{"formula": "AlSbSiS", "sg": "P3m1", "xc": "HSE06+D3(BJ)", "remark": "doubtful", "hole effective mass (harmonic mean over directions) [m_e]": 0.221}